| Crystal | Space group | Case | Method | Remark | Result |
|---|---|---|---|---|---|
| Mg5Ag4Zn2 | P-1 | - | r2SCAN meta-GGA | - | interband contribution to ε2 at 3 eV 7.4; interband contribution to ε2 at 5 eV 1.6 |
| RbInSnCl6 | P312 | 119Sn Mössbauer spectrum | r²SCAN+rVV10 | - | Sn Mössbauer isomer shift with respect to CaSnO3 or SnO2 4.41 mm/s; quadrupole splitting ΔEQ of Sn -0.20 mm/s; principal component of the electric field gradient at the tin site 2.45 ×10²¹ V/m²; ηQ(Sn) 0.00 |
| LaRh3Ga2 | P6/mmm | - | r2SCAN meta-GGA | - | average Bader volume per La atom 21.3 Å3; average Bader volume per Rh atom 19.3 Å3; average Bader volume per Ga atom 12.9 Å3 |
| Eu3CdO | Pm-3m | - | r²SCAN+rVV10 | - | cell volume per atom 25.0 A^3/atom |
| Zn5GaAl2 | Immm | - | r2SCAN meta-GGA | - | Zn–Al nearest-neighbor distance 2.63 Å; nearest-neighbour Zn–Zn distance 2.66 Å; Ga–Al nearest-neighbor distance 2.73 Å |
| Ni3Rh2B2 | C2/m | - | r2SCAN meta-GGA | - | enthalpy of formation -0.24 eV atom⁻¹ |
| Yb4O4Se3 | C2/m | - | r2SCAN meta-GGA | - | Yb spin moment magnitude (with SOC) 0.70 Bohr magnetons; net spin magnetisation including spin-orbit coupling 2.95 μB per formula unit |
| SrCu2Ga | Pmmn | - | r2SCAN meta-GGA | - | interband contribution to ε2 at 0.5 eV 51; interband contribution to ε2 at 0.75 eV 42; interband contribution to ε2 at 1 eV 24; interband contribution to ε2 at 1.25 eV 15; interband contribution to ε2 at 1.5 eV 20; interband contribution to ε2 at 2 eV 11 |
| Ni2PdPtSi2 | P4mm | - | r2SCAN meta-GGA | - | Ni–Si nearest-neighbor distance 2.29 Å; Pd–Si nearest-neighbor distance 2.36 Å; Pt–Si nearest-neighbor distance 2.37 Å |
| Ba3LaS4 | P2/c | - | HSE06 hybrid DFT | - | calculated energy band gap 0.00 eV |
| Na3PuSb2Te6 | C2/m | - | r²SCAN+rVV10 | - | valence band edge splitting ΔEv between spin channels 0.20 eV; conduction band edge splitting ΔEc between spin channels 0.70 eV |
| CaCu4Al8 | I4/mmm | - | r2SCAN meta-GGA | - | Cu 3d orbital occupancy per atom 9.7; occupied Cu 3d band center relative to the Fermi level -4.29 eV; Al 3p orbital occupancy per atom 2.4; occupied Al 3p band center relative to the Fermi level -4.21 eV |
| LiBaAs | P-6m2 | - | r²SCAN + SOC | - | r2SCAN+SOC band gap 0.97 eV |
| ScW5Mo6 | Immm | - | r2SCAN meta-GGA | - | principal component of the electric field gradient at the scandium site 0.72 ×10²¹ V/m²; ηQ(Sc) 0.48; magnitude of CQ(Sc) 3.81 MHz; frequency of the uppermost Sc NQR line 0.797 MHz |
| BaAg6Te4 | Cm | - | r²SCAN+rVV10 shifted to the HSE06 gap | - | nb(589 nm) 3.67; 589 nm index of refraction with vibration direction nearly normal to (001) 3.86; RI at 589 nm (vibration direction 7° from a) 4.23 |
| Sr3AlP3 | Cmce | - | r²SCAN+rVV10 | - | effective mass of electrons 0.64 m₀ |
| SrY2AgAu2In3 | Amm2 | - | r2SCAN meta-GGA | - | Sr 4d projected DOS at the Fermi level (states/eV per Sr atom) 0.41; Y 4d projected DOS at the Fermi level (states/eV per Y atom) 0.63; Ag 4d projected DOS at the Fermi level (states/eV per Ag atom) 0.041; Au 5d projected DOS at the Fermi level (states/eV per Au atom) 0.055; In 5s projected DOS at the Fermi level (states/eV per In atom) 0.033; In 5p projected DOS at the Fermi level (states/eV per In atom) 0.36 |
| Tl2InAlF6 | R-3 | - | r2SCAN meta-GGA | - | ⟨q_Bader⟩(Tl) 0.86 e; ⟨q_Bader⟩(In) 0.97 e; ⟨q_Bader⟩(Al) 2.63 e; ⟨q_Bader⟩(F) -0.89 e |
| Sr2FeGa3 | P63/mmc | - | r2SCAN meta-GGA | - | interband contribution to ε2 at 3 eV 11; interband contribution to ε2 at 5 eV 6.6 |
| AcScIrO6 | P312 | - | r2SCAN meta-GGA | - | Ir–O nearest-neighbor distance 1.93 Å; Sc–O nearest-neighbor distance 2.09 Å; Ac–O nearest-neighbor distance 2.52 Å |
| Y3AlTe6 | Cmc21 | - | r²SCAN+rVV10 | - | Al–Te nearest-neighbor distance 2.61 Å; Y–Te nearest-neighbor distance 3.02 Å |
| VCoRhGe | I-4m2 | - | r2SCAN meta-GGA | - | local magnetic moment on V 0.23 Bohr magnetons; local magnetic moment on Co 0.89 Bohr magnetons; local magnetic moment on Rh -0.03 Bohr magnetons |
| MgZr2C | R3m | - | r2SCAN meta-GGA | - | principal component of the electric field gradient at the magnesium site -1.96 ×10²¹ V/m²; ηQ(Mg) 0.00; magnitude of CQ(Mg) 9.41 MHz; frequency of the uppermost Mg NQR line 2.82 MHz; principal component of the electric field gradient at the carbon site 0.25 ×10²¹ V/m²; ηQ(C) 0.00 |
| Cs2(C6HO4Cl2)2(C6H2O4Cl2)·6H2O | P-1 | - | r²SCAN+rVV10 | - | shear modulus G 10.4 GPa; Young's modulus 26.8 GPa; Poisson ratio 0.29; theoretical density 2.37 g/cc; bulk modulus under hydrostatic loading 20.3 GPa; universal anisotropy factor AU 2.2 |
| NaAlSe2 | I4/mcm | - | r²SCAN shifted to the HSE06 gap | - | n∞ 2.29; high-frequency dielectric constant 5.24; index of refraction n for 589 nm light 2.40; optical birefringence (λ → ∞) 0.129; double refraction for 589 nm light 0.145; Abbe number Vd 16 |
| PbGa2UCl8 | P2/m | - | r²SCAN+rVV10 | - | U–Cl nearest-neighbor distance 2.56 Å; Ga–Cl nearest-neighbor distance 2.71 Å; Pb–Cl nearest-neighbor distance 2.85 Å |
| MnPd9Ga2 | P4/mmm | - | r2SCAN meta-GGA | metallic, and in good metals electrons carry most of the heat | B/G 3.81; longitudinal elastic wave velocity (vl) 4.62 km/s; transverse sound velocity 2.04 km/s; vm 2.30 km/s; Debye temperature (ΘD) 279 K; minimum phonon thermal conductivity 0.81 W/mK |
| orthorhombic La2CoO4 | - | - | r²SCAN+U | - | energy above the convex hull 13 meV per atom; theoretical density 6.83 g/cc |
| TiP2Se6 | R3 | - | r²SCAN+rVV10 | - | principal component of the electric field gradient at the titanium site -2.10 ×10²¹ V/m²; ηQ(Ti) 0.00; magnitude of CQ(Ti) 12.6 MHz; frequency of the uppermost Ti NQR line 2.69 MHz |
| Y2Ir2Al | Immm | - | r2SCAN meta-GGA | - | Fermi-level DOS including spin-orbit effects 0.43 per eV per atom; cohesive energy Ec including the spin-orbit interaction 5.89 eV atom⁻¹ |
| Cd3SnS2F6 | C2/m | - | r2SCAN meta-GGA | - | effective mass of electrons 0.34 m₀ |
| Sr5SiSb2 | Pnma | - | r²SCAN+rVV10 shifted to the HSE06 gap | - | refractive index at 589 nm for light polarized along a 3.88; nb(589 nm) 3.66; refractive index along the c axis at 589 nm 4.16 |